Relaxed structures from a DFT study of the Te vacancy at the Te core of the 30° Shockley partial in CdTe (F-43m)

They can include metastable forms and reference structures, such as a clean host or a free molecule. Learned potentials proposed many of the starting structures, and made any amorphous part.

The defect in the dipole's cell (Cd288Te287, charge +2), relaxed in r2SCAN:
575
Lattice="24.8616 -22.7179 1.0841 23.4425 22.7179 -1.3517 0 0 18.5481" pbc="T T T"
Te 14.4 10.82 -0.659
Cd 33.176 11.849 -0.674
Te 30.517 10.876 -0.558
Te 19.811 7.06 -0.481
Te 27.887 7.08 -0.454
Cd 30.543 8.047 -0.532
Te 22.471 10.843 -0.485
Cd 17.085 11.762 -0.547
Cd 25.147 11.792 -0.491
Te 17.116 14.621 -0.547
Te 25.157 14.634 -0.467
Cd 19.807 15.556 -0.472
Cd 27.829 15.592 -0.522
Cd 27.96 4.249 -0.356
Cd 22.491 8 -0.445
Te 19.871 18.407 -0.39
Te 27.867 18.433 -0.426
Cd 22.561 19.372 -0.374
Te 30.874 -0.512 -0.13
Cd 25.514 0.464 -0.136
Cd 33.484 0.513 -0.131
Cd 31.1 -3.351 0.107
Te 33.913 -8.049 0.246
Te 36.616 -4.211 0.204
Cd 36.594 -7.094 0.327
Cd 15.141 -3.277 0.298
Cd 12.445 -7.181 0.54
Te 12.469 -4.356 0.526
Cd 39.324 -3.382 0.608
Te 9.739 -8.044 0.722
Cd 7.088 -3.328 0.793
Te 39.592 -0.504 0.91
Te 47.592 -0.502 0.862
Cd 44.942 0.471 0.918
Te 7.278 -0.48 0.953
Cd 4.605 0.481 1.076
Te 4.896 3.311 1.341
Cd 7.602 4.264 1.345
Cd 39.955 4.375 1.322
Te 39.932 7.179 1.404
Te 7.662 7.097 1.463
Cd 37.232 0.758 1.569
Te 37.254 3.513 1.638
Cd 10.382 7.955 1.595
Cd 34.538 8.12 1.623
Te 34.532 10.935 1.636
Cd 13.064 11.791 1.648
Te 13.11 3.175 1.651
Te 15.758 7.04 1.748
Cd 15.807 4.195 1.805
Te 31.901 7.111 1.784
Cd 18.448 7.979 1.832
Te 18.437 10.831 1.779
Te 26.491 10.85 1.827
Cd 21.12 11.773 1.832
Cd 29.161 11.794 1.767
Te 21.144 14.621 1.847
Te 29.14 14.63 1.798
Cd 14.059 0.534 1.948
Te 21.263 3.296 1.943
Cd 31.937 4.289 1.869
Te 23.854 7.07 1.879
Cd 26.525 8.014 1.862
Cd 23.825 15.574 1.857
Te 23.88 18.418 1.94
Cd 26.551 19.4 1.901
Te 29.311 3.288 1.969
Cd 23.936 4.233 1.974
Te 18.84 -0.486 2.237
Te 26.87 -0.494 2.189
Te 34.867 -0.503 2.199
Cd 21.498 0.473 2.18
Cd 29.52 0.463 2.173
Cd 24.402 -18.443 2.443
Te 24.381 -4.259 2.371
Te 32.493 -4.27 2.44
Cd 19.054 -3.306 2.43
Cd 27.053 -3.328 2.369
Te 21.72 -19.419 2.513
Te 24.472 -15.609 2.526
Cd 27.155 -14.659 2.506
Te 27.177 -11.819 2.523
Cd 29.86 -10.884 2.542
Te 21.786 -8.03 2.529
Te 29.85 -8.038 2.493
Cd 24.461 -7.093 2.477
Cd 35.181 -3.371 2.486
Cd 19.177 -14.618 2.618
Te 35.25 -11.897 2.641
Cd 21.826 -10.86 2.561
Cd 32.538 -7.13 2.553
Te 16.405 -4.309 2.589
Te 19.147 -11.798 2.657
Te 37.94 -8.057 2.659
Cd 16.425 -7.139 2.656
Cd 13.771 -10.866 2.84
Te 13.745 -8.042 2.899
Cd 40.636 -7.155 2.852
Te 40.692 -4.289 2.925
Cd 11.105 -4.067 2.89
Cd 8.358 -7.158 3.046
Cd 43.405 -3.366 3.014
Te 8.352 -4.302 3.131
Te 43.593 -0.517 3.224
Cd 40.982 0.515 3.234
Cd 8.039 0.711 3.34
Te 3.285 -0.479 3.401
Cd 0.624 0.482 3.451
Te 41.188 3.318 3.624
Te 9.001 3.306 3.678
Cd 38.591 8.113 3.733
Te 11.711 6.978 3.941
Te 35.904 7.213 3.933
Cd 11.816 4.117 3.983
Cd 35.858 4.416 3.969
Te 14.4 10.829 3.982
Cd 33.179 11.854 3.963
Cd 14.394 7.965 4.061
Cd 30.544 8.05 4.106
Te 30.519 10.88 4.082
Cd 17.087 11.768 4.092
Cd 25.147 11.789 4.149
Te 17.116 14.626 4.09
Cd 27.828 15.586 4.134
Te 17.193 3.273 4.17
Te 33.288 3.319 4.195
Te 19.813 7.055 4.16
Te 27.887 7.082 4.181
Cd 22.493 7.997 4.194
Te 22.471 10.84 4.152
Te 25.155 14.63 4.173
Cd 19.808 15.558 4.166
Te 19.871 18.409 4.247
Te 27.862 18.427 4.208
Te 25.303 3.293 4.303
Cd 19.885 4.209 4.25
Cd 27.959 4.25 4.279
Cd 22.562 19.374 4.267
Te 14.692 -0.523 4.488
Te 22.862 -0.487 4.495
Te 30.873 -0.511 4.506
Cd 17.396 0.446 4.506
Cd 25.519 0.466 4.495
Cd 33.484 0.514 4.506
Cd 28.411 -18.448 4.74
Te 28.421 -4.266 4.698
Cd 23.036 -3.317 4.688
Cd 31.1 -3.35 4.743
Te 25.72 -19.406 4.755
Cd 20.43 -18.434 4.839
Te 28.491 -15.609 4.82
Cd 23.152 -14.65 4.85
Cd 25.835 -10.875 4.84
Te 25.809 -8.036 4.798
Cd 20.444 -7.092 4.85
Cd 28.488 -7.109 4.805
Te 20.372 -4.262 4.756
Te 36.617 -4.212 4.84
Te 20.472 -15.606 4.928
Cd 31.178 -14.662 4.857
Te 23.155 -11.816 4.876
Te 31.214 -11.818 4.864
Cd 33.914 -10.918 4.947
Te 33.915 -8.053 4.878
Cd 15.033 -3.347 4.853
Cd 17.809 -10.867 4.986
Te 17.774 -8.043 4.974
Cd 36.595 -7.095 4.96
Te 15.126 -11.788 5.143
Cd 12.416 -7.113 5.25
Cd 39.325 -3.383 5.244
Te 12.376 -4.262 5.327
Te 9.73 -8.036 5.356
Cd 7.09 -3.353 5.518
Te 39.592 -0.505 5.545
Te 47.59 -0.5 5.492
Cd 44.94 0.47 5.551
Te 7.243 -0.506 5.695
Cd 4.58 0.49 5.751
Te 4.899 3.318 5.966
Cd 7.606 4.267 5.996
Cd 39.955 4.378 5.958
Te 39.932 7.181 6.038
Te 7.663 7.106 6.087
Cd 37.233 0.759 6.204
Te 37.254 3.514 6.274
Cd 10.379 7.973 6.254
Cd 34.538 8.125 6.26
Te 34.532 10.94 6.273
Cd 13.065 11.803 6.288
Te 13.156 3.251 6.351
Te 15.772 7.056 6.395
Te 31.901 7.112 6.422
Te 18.444 10.845 6.417
Cd 29.164 11.807 6.407
Te 29.16 14.64 6.441
Cd 15.853 4.207 6.491
Cd 31.937 4.29 6.506
Te 23.86 7.072 6.517
Cd 18.458 7.996 6.471
Cd 26.53 8.018 6.499
Te 26.497 10.854 6.465
Cd 21.129 11.781 6.469
Te 21.148 14.628 6.485
Cd 23.828 15.579 6.498
Te 21.269 3.298 6.586
Te 29.31 3.289 6.605
Cd 23.942 4.235 6.612
Te 23.886 18.422 6.578
Cd 26.563 19.394 6.552
Te 18.819 -0.48 6.801
Te 26.867 -0.494 6.824
Te 34.869 -0.502 6.835
Cd 13.33 0.437 6.802
Cd 21.484 0.469 6.778
Cd 29.518 0.464 6.81
Te 24.385 -4.259 7.013
Cd 27.057 -3.327 7.008
Te 21.719 -19.42 7.148
Cd 24.4 -18.443 7.078
Cd 27.156 -14.657 7.138
Te 29.853 -8.037 7.128
Cd 24.463 -7.094 7.116
Te 32.495 -4.268 7.075
Cd 35.184 -3.371 7.122
Cd 18.998 -3.306 7.052
Te 24.473 -15.609 7.161
Te 27.179 -11.818 7.156
Cd 21.829 -10.86 7.2
Cd 29.863 -10.883 7.178
Te 21.787 -8.03 7.169
Cd 32.54 -7.128 7.184
Te 16.338 -4.261 7.199
Cd 19.178 -14.619 7.256
Te 35.25 -11.881 7.277
Te 19.151 -11.799 7.297
Te 37.941 -8.047 7.296
Cd 16.422 -7.087 7.283
Cd 13.772 -10.862 7.47
Te 13.757 -8.039 7.54
Cd 40.639 -7.149 7.49
Te 40.693 -4.284 7.562
Cd 8.389 -7.137 7.699
Cd 43.405 -3.363 7.652
Cd 10.998 -3.241 7.661
Te 8.385 -4.308 7.806
Te 43.596 -0.514 7.861
Cd 40.982 0.514 7.869
Cd 8.641 0.557 7.966
Te 3.262 -0.482 8.053
Cd 0.608 0.485 8.088
Te 11.154 -0.538 8.209
Te 41.189 3.317 8.258
Te 8.956 3.361 8.329
Cd 38.592 8.117 8.369
Cd 11.714 4.148 8.622
Cd 35.858 4.418 8.605
Te 11.718 7.02 8.586
Te 35.905 7.215 8.568
Te 14.406 10.848 8.62
Cd 33.177 11.85 8.606
Cd 14.4 7.986 8.703
Cd 30.543 8.049 8.744
Te 30.517 10.877 8.719
Cd 17.094 11.778 8.731
Te 17.12 14.636 8.728
Te 17.244 3.292 8.831
Te 33.288 3.32 8.831
Te 19.831 7.082 8.798
Te 27.887 7.081 8.82
Cd 22.511 8.015 8.833
Te 22.483 10.856 8.79
Cd 25.159 11.803 8.787
Te 25.169 14.643 8.81
Cd 19.812 15.564 8.805
Cd 27.842 15.606 8.77
Te 25.304 3.293 8.941
Cd 19.915 4.243 8.9
Cd 27.96 4.249 8.917
Te 19.873 18.414 8.885
Te 27.886 18.443 8.855
Cd 22.564 19.378 8.904
Te 14.939 -0.514 9.08
Te 22.839 -0.479 9.113
Te 30.876 -0.512 9.14
Cd 25.501 0.463 9.122
Cd 33.485 0.515 9.141
Cd 17.561 0.47 9.165
Te 28.425 -4.267 9.335
Cd 23.017 -3.309 9.316
Te 25.72 -19.403 9.389
Cd 28.412 -18.442 9.37
Te 25.814 -8.038 9.434
Cd 28.492 -7.109 9.442
Te 20.35 -4.25 9.371
Cd 31.104 -3.351 9.38
Cd 20.431 -18.436 9.475
Te 28.491 -15.603 9.452
Cd 23.157 -14.652 9.487
Cd 31.181 -14.664 9.49
Te 23.161 -11.818 9.512
Te 31.215 -11.816 9.499
Cd 25.84 -10.877 9.477
Te 33.914 -8.039 9.515
Cd 20.435 -7.081 9.483
Te 36.618 -4.207 9.478
Cd 15 -3.308 9.539
Te 20.476 -15.608 9.564
Cd 17.804 -10.852 9.617
Cd 33.909 -10.901 9.58
Te 17.765 -8.027 9.598
Cd 36.597 -7.089 9.6
Te 15.125 -11.784 9.776
Cd 12.411 -7.101 9.878
Te 12.371 -4.292 9.924
Cd 39.326 -3.379 9.882
Te 9.736 -8.047 10.005
Cd 7.108 -3.271 10.138
Te 47.587 -0.496 10.136
Te 39.594 -0.502 10.184
Cd 44.938 0.473 10.192
Te 7.234 -0.438 10.251
Cd 4.592 0.51 10.379
Te 4.876 3.339 10.608
Cd 7.581 4.283 10.643
Cd 39.956 4.372 10.593
Te 7.656 7.125 10.732
Te 39.935 7.175 10.669
Cd 37.232 0.759 10.841
Te 13.13 3.216 10.944
Te 37.254 3.514 10.91
Cd 10.363 8.014 10.875
Cd 34.54 8.12 10.899
Te 34.536 10.934 10.912
Cd 13.069 11.808 10.93
Te 15.772 7.054 11.028
Cd 29.173 11.822 11.043
Cd 15.801 4.198 11.105
Cd 31.937 4.289 11.143
Te 31.902 7.111 11.058
Cd 18.456 7.995 11.108
Cd 26.537 8.028 11.137
Te 18.445 10.846 11.055
Te 26.505 10.864 11.103
Cd 21.129 11.783 11.106
Te 21.151 14.63 11.122
Te 29.177 14.656 11.076
Cd 23.832 15.583 11.132
Te 21.288 3.304 11.23
Te 29.311 3.289 11.242
Te 23.868 7.081 11.157
Te 23.886 18.425 11.215
Cd 26.562 19.402 11.179
Cd 13.48 0.365 11.308
Cd 23.956 4.245 11.254
Te 26.867 -0.493 11.447
Cd 21.525 0.476 11.439
Cd 29.518 0.463 11.441
Te 18.876 -0.477 11.494
Te 34.867 -0.502 11.472
Te 24.379 -4.258 11.636
Cd 27.051 -3.326 11.639
Cd 24.402 -18.442 11.714
Cd 24.462 -7.093 11.747
Te 32.495 -4.268 11.715
Cd 19.007 -3.307 11.691
Te 21.719 -19.418 11.786
Te 24.477 -15.608 11.8
Cd 27.162 -14.658 11.777
Te 27.182 -11.817 11.796
Cd 21.83 -10.86 11.832
Cd 29.867 -10.885 11.817
Te 21.788 -8.03 11.794
Te 29.853 -8.038 11.768
Cd 32.54 -7.129 11.828
Te 16.356 -4.268 11.842
Cd 35.183 -3.37 11.76
Cd 19.179 -14.618 11.889
Te 19.151 -11.798 11.923
Te 35.246 -11.847 11.914
Te 37.943 -8.041 11.936
Cd 16.422 -7.087 11.923
Cd 13.774 -10.862 12.108
Cd 40.641 -7.145 12.129
Te 13.76 -8.045 12.169
Te 40.694 -4.281 12.2
Cd 8.398 -7.086 12.325
Cd 43.407 -3.36 12.289
Cd 11.114 -3.279 12.285
Te 8.438 -4.261 12.413
Te 43.595 -0.512 12.501
Cd 40.982 0.517 12.509
Cd 8.561 0.543 12.56
Te 3.269 -0.475 12.684
Te 11.162 -0.486 12.701
Cd 0.617 0.485 12.729
Te 41.189 3.321 12.898
Te 8.95 3.346 12.951
Cd 38.595 8.099 13.001
Cd 11.706 4.194 13.193
Cd 35.857 4.412 13.243
Te 11.706 7.051 13.2
Te 35.905 7.208 13.207
Cd 33.179 11.857 13.236
Cd 14.401 7.974 13.338
Te 14.407 10.839 13.258
Te 17.23 3.292 13.444
Te 19.824 7.077 13.437
Cd 30.546 8.053 13.379
Te 22.479 10.854 13.427
Te 30.52 10.881 13.356
Cd 17.092 11.775 13.369
Cd 25.156 11.802 13.422
Te 17.12 14.633 13.365
Te 25.168 14.642 13.446
Cd 19.811 15.562 13.441
Cd 27.842 15.605 13.398
Te 33.286 3.317 13.468
Cd 19.905 4.237 13.531
Te 27.891 7.085 13.457
Cd 22.504 8.013 13.47
Te 19.873 18.413 13.522
Te 27.889 18.441 13.481
Cd 22.563 19.377 13.54
Te 25.313 3.297 13.583
Cd 27.966 4.254 13.555
Te 14.903 -0.496 13.754
Te 22.886 -0.483 13.758
Te 30.868 -0.512 13.778
Cd 17.528 0.481 13.814
Cd 25.539 0.469 13.763
Cd 33.48 0.512 13.778
Te 25.713 -19.402 14.03
Cd 28.402 -18.435 14.014
Te 20.37 -4.264 14.002
Te 28.419 -4.266 13.97
Cd 31.098 -3.351 14.017
Cd 23.031 -3.314 13.952
Cd 20.432 -18.433 14.113
Te 28.493 -15.596 14.097
Cd 31.185 -14.658 14.139
Cd 23.156 -14.649 14.124
Te 23.157 -11.815 14.15
Te 31.215 -11.812 14.144
Cd 25.838 -10.876 14.114
Te 25.808 -8.036 14.071
Cd 20.445 -7.091 14.115
Cd 28.488 -7.109 14.079
Te 36.617 -4.206 14.116
Te 20.475 -15.604 14.201
Cd 17.81 -10.866 14.25
Cd 33.912 -10.906 14.235
Te 17.778 -8.044 14.226
Te 33.915 -8.042 14.159
Cd 36.595 -7.088 14.239
Cd 15.025 -3.279 14.168
Te 15.133 -11.805 14.403
Cd 12.41 -7.105 14.497
Cd 39.326 -3.379 14.52
Te 9.734 -8.04 14.63
Te 12.4 -4.292 14.587
Cd 7.117 -3.291 14.732
Te 39.593 -0.502 14.822
Te 47.59 -0.497 14.775
Cd 44.941 0.473 14.83
Te 7.249 -0.457 14.891
Cd 4.607 0.509 15.005
Cd 12.542 0.297 15.177
Te 4.881 3.334 15.243
Cd 39.955 4.376 15.234
Cd 7.593 4.265 15.267
Te 39.932 7.179 15.314
Te 7.663 7.108 15.374
Cd 37.231 0.757 15.479
Te 13.056 3.159 15.487
Te 37.254 3.512 15.548
Cd 10.38 7.97 15.536
Cd 34.537 8.118 15.534
Te 34.532 10.932 15.546
Cd 13.064 11.801 15.563
Cd 15.765 4.098 15.732
Te 15.745 6.98 15.66
Te 31.9 7.109 15.695
Cd 18.419 7.961 15.742
Te 18.432 10.819 15.69
Te 26.501 10.861 15.739
Cd 21.114 11.767 15.742
Cd 29.168 11.817 15.678
Te 29.172 14.65 15.71
Cd 31.938 4.287 15.781
Te 23.865 7.08 15.792
Cd 26.534 8.025 15.774
Te 21.143 14.617 15.758
Cd 23.823 15.574 15.765
Cd 26.562 19.39 15.802
Te 21.281 3.302 15.864
Te 29.312 3.288 15.881
Cd 23.949 4.245 15.89
Te 23.884 18.418 15.85
Te 18.923 -0.494 16.092
Te 26.867 -0.493 16.103
Te 34.866 -0.502 16.108
Cd 21.56 0.479 16.067
Cd 29.519 0.462 16.085
Te 24.381 -4.257 16.281
Cd 19.015 -3.323 16.312
Cd 27.053 -3.326 16.279
Te 21.719 -19.417 16.425
Cd 24.402 -18.443 16.357
Te 24.474 -15.608 16.439
Cd 27.159 -14.658 16.419
Te 27.179 -11.818 16.435
Te 21.783 -8.028 16.441
Te 29.85 -8.037 16.405
Cd 24.458 -7.093 16.387
Te 32.492 -4.268 16.351
Cd 35.181 -3.371 16.398
Cd 19.177 -14.619 16.528
Cd 21.827 -10.857 16.472
Cd 29.863 -10.884 16.459
Cd 16.44 -7.105 16.547
Cd 32.537 -7.128 16.466
Te 16.372 -4.292 16.467
Te 35.249 -11.881 16.561
Te 19.149 -11.799 16.566
Te 37.941 -8.049 16.572
Cd 13.78 -10.902 16.733
Te 13.781 -8.086 16.766
Cd 40.638 -7.15 16.765
Te 40.693 -4.285 16.837
Cd 43.405 -3.363 16.926
Cd 11.04 -3.206 16.851
Cd 8.399 -7.111 16.958
Te 8.416 -4.281 17.037
Te 43.595 -0.515 17.138
Cd 8.699 0.455 17.148
Cd 40.982 0.515 17.147
Te 3.275 -0.485 17.309
Cd 0.619 0.483 17.367
Te 11.259 -0.514 17.505
Te 41.188 3.319 17.536
Te 8.928 3.287 17.588
Cd 38.592 8.112 17.647
Cd 11.68 4.061 17.77
Te 35.905 7.212 17.843
Cd 35.859 4.415 17.88
Te 11.719 6.948 17.851
Cd 14.389 7.955 17.951
Te 17.204 3.232 18.082
Te 33.288 3.318 18.107
Te 14.947 -0.585 18.18
Te 25.306 3.292 18.218
Cd 19.867 4.216 18.156
Te 22.855 -0.481 18.422
Cd 17.545 0.384 18.402
Te 20.362 -4.255 18.648
Te 28.42 -4.265 18.609
Cd 23.028 -3.312 18.592
Te 25.722 -19.405 18.67
Cd 28.415 -18.447 18.653
Te 28.492 -15.608 18.737
Te 25.808 -8.037 18.709
Cd 28.487 -7.108 18.716
Cd 20.43 -18.434 18.751
Te 20.473 -15.606 18.839
Cd 23.153 -14.65 18.761
Cd 31.182 -14.67 18.77
Te 23.155 -11.816 18.787
Te 31.214 -11.823 18.781
Cd 25.835 -10.875 18.752
Cd 20.439 -7.084 18.762
Cd 17.806 -10.864 18.891
Cd 33.911 -10.913 18.867
Te 17.77 -8.04 18.874
Te 15.125 -11.79 19.057
